We ran HSE06 on Ag_i⁰ in tetragonal Sr2AgZn (space group P4/mmm) (32-atom cell, from the pure elements) (remark: doubtful: it includes the strain energy of another functional's geometry) and found that its defect formation enthalpy ΔH_f is 0.94 eV.
When V_Pd⁰ (next to 8 Cu and 4 Pd) in orthorhombic Pd3Cu5 (space group Cmmm) (32-atom cell, Cu-rich) is calculated with MACE-MPA-0 (machine-learned potential), the defect formation enthalpy ΔH_f is 0.99 eV.
When V_Pt⁰ (site 2 of 2) in orthorhombic RuPt4NiGe4 (space group Amm2) (30-atom cell, from the pure elements) is calculated with PBEsol, the defect formation enthalpy ΔH_f is 1.21 eV.
We ran MS1 on Sb_Se⁰ (site 1 of 4) in a sheet of InSb5Se4Te5 (30-atom cell, from the pure elements) (remark: doubtful: it includes the strain energy of another functional's geometry) and found that its defect formation enthalpy ΔH_f is 1.06 eV.
We ran HSE06 on V_Be⁰ (12-fold site) in rhombohedral Be17Ta2 (space group R-3m) (38-atom cell, Ta-rich) (remark: doubtful: it includes the strain energy of another functional's geometry) and found that its defect formation enthalpy ΔH_f is 1.62 eV.
When a neutral Ga-on-Ti antisite (site 2 of 3) in Ti5VGa6 (space group Immm) (36-atom cell, from the pure elements) is calculated with LDA (remark: doubtful: it includes the strain energy of another functional's geometry), the defect formation enthalpy ΔH_f is 0.83 eV.
We ran AM05 on a neutral Mg vacancy in MgInBr3 (space group Pnma) (40-atom cell, from the pure elements) (remark: doubtful: it includes the strain energy of another functional's geometry) and found that its defect formation enthalpy ΔH_f is 3.11 eV.
When a neutral Si vacancy (site 2 of 5) in GeSi5 (space group P-6m2) (48-atom cell, Ge-rich) is calculated with WC (remark: doubtful: it includes the strain energy of another functional's geometry), the defect formation enthalpy ΔH_f is 2.49 eV.
We ran SCAN+rVV10 on a neutral Ti vacancy in Ti2TaRu6Al3 (space group P-3m1) (36-atom cell, from the pure elements) (remark: doubtful: it includes the strain energy of another functional's geometry) and found that its defect formation enthalpy ΔH_f is 5.81 eV.
We ran optB88-vdW on Ge_i⁰ in orthorhombic SnGe13 (space group Imm2) (28-atom cell, Sn-rich) (remark: doubtful: it includes the strain energy of another functional's geometry) and found that its defect formation enthalpy ΔH_f is 4.00 eV.
We ran HSE06 on V_N⁰ (site 4 of 4) in monoclinic Al3N2P (space group Cm) (36-atom cell, from the pure elements) (remark: doubtful: it includes the strain energy of another functional's geometry) and found that its defect formation enthalpy ΔH_f is 4.15 eV.
When W_i⁰ in trigonal NbWIrO9 (space group P3) (36-atom cell, from the pure elements) is calculated with HSE06 (remark: doubtful: it includes the strain energy of another functional's geometry), the defect formation enthalpy ΔH_f is -9.41 eV.